HfSc2MnSe6 in R3 / r2SCAN+rVV10 / D_calc 5.61 g/cm3 / energy above the lowest-energy combination of other phases 63 meV atom⁻¹ / cohesive energy (E_coh) 5.05 eV per atom
Li2FeF4 in C2/m / r2SCAN+U / D_calc 3.24 g/cm3 / energy above the lowest-energy combination of other phases 106 meV atom⁻¹
Sr2ZnI6 in P-1 / r2SCAN / computed minimum direct band gap 3.84 eV
RuYSr3O6 in R-3c / r2SCAN / bulk modulus B 117 GPa
VNbC2 in R-3m, double counting: fixed, bands: pbesol, kelvin: 600 / PBEsol+DMFT at 600 K with a fixed double counting, paramagnetic / paramagnetic DMFT band gap 0.0 eV / DMFT mass renormalization 1.20 / DMFT electronic specific heat coefficient per formula unit 4.8 mJ/(mol K²) / largest screened local moment along one axis from paramagnetic DMFT 0.20 μ_B / max. local √⟨m_z²⟩ (DMFT) 1.76 μ_B
aluminium phosphate (AlPO4) in Pnma / r2SCAN / bulk modulus B 132 GPa; vs experiment: AlPO4 (berlinite, P3121): bulk modulus = 29.3 GPa (298 K, adiabatic, constant electric field)
VTi4N4 in I4/m / r2SCAN / E_f -1.72 eV per atom
ordered Sn0.5Ge0.5 in P21/m / r2SCAN with spin-orbit coupling / distance in reciprocal space between the Weyl nodes nearest the Fermi level, from the r2SCAN meta-GGA 0.00 Å⁻¹
CuBiO2 in R-3m / r2SCAN+rVV10 / total magnetic moment per atom 0.00 μ_B/atom
BeNiSi in Cmce / r2SCAN / total magnetic moment per atom 0.00 μ_B/atom
K5SiN3 in C2/m, without spin polarization / r2SCAN / cell volume per atom 26.0 Å³/atom
CoGe2Se6 in C2/m / r2SCAN+rVV10 / total magnetic moment per atom 0.00 μ_B/atom